Calculated properties

ordered Cd0.5Hg0.5Te (space group P21/c, monoclinic), two-dimensional crystal, 3 layers | HSE06+D3(BJ) | calculated band gap: 1.40 eV